DFT results

Crystal	Space group	Case	Method	Remark	Result
Mn3O7Pb	P2_1/m, monoclinic	-	r2SCAN	-	maximum spin magnetic moment on a single atom 3.130 Bohr magnetons
AgCoCuSn	F-43m, cubic	pressure: 7.5 GPa	PBEsol	doubtful	maximum spin magnetic moment on a single atom 0.000 Bohr magnetons
HfZr2N3	C2/m	Immm order	r2SCAN	-	density of states within about 0.4 eV of the Fermi energy 0.305 states/eV per atom
B20 CoSi	P213	-	PBEsol	-	volume per atom 11 Å³/atom
ordered SnS0.5Se0.5	P4/mmm, tetragonal	constrained to the Pb2SSe lattice	PET-OMAD-S (machine-learned potential)	-	modulus of rigidity (Hill average) 21.53 GPa; Hill-averaged Young's modulus 53.15 GPa; single-crystal elastic constant C11 61.02 GPa; single-crystal elastic constant C12 34.34 GPa; single-crystal elastic constant C13 4.72 GPa; single-crystal elastic constant C33 90.59 GPa
KSbO3	Fd-3m	-	HSE06	-	computed E_g^dir 3.355 eV
wurtzite HgS	P63mc	-2.4% uniaxial strain along [11-20]	PBE	-	frequency of the lowest Γ-point optical mode (negative values denote imaginary frequencies) 24.33 cm-1
ordered CdS0.5Se0.5	P3m1, trigonal	under uniaxial strain of +2% in the [0001] direction	revTPSS	-	strain energy per atom 1.707 meV atom⁻¹; σ (uniaxial, tension positive) 1.112 GPa